Simulation summary

Compound & Case & Method & Remark & Binding energy Eb of the germanium 3d5/2 level with respect to the vacuum level of the surface without adsorbates (calibrated to one measured line) [eV] & Ge 3d5/2 chemical shift referenced to the substrate's own Ge 3d5/2 line [eV] & Initial-state part of BE(Ge 3d5/2) − BE(substrate Ge 3d5/2) [eV] & Screening component of the substrate-referenced germanium 3d5/2 binding-energy shift [eV] \\
\hline
bare Ge(100), with buckled dimers (p(2×2)) & surface Ge atom (bonded to 3 Ge, and to Co of the adsorbate; 0.5 Å below the adsorbate-free surface's top heavy atom) beside intact adsorbed dicobalt hexacarbonyl tert-butylacetylene, coverage 0.78 per nm² & r2SCAN ΔSCF on r2SCAN+rVV10 geometries & its lab check passed, but had no case like this; partly dissociated, with a bond stretched by over 18%; a 3p hole stands in for the 3d one & 33.80 & 0.00 & 0.05 & -0.05 \\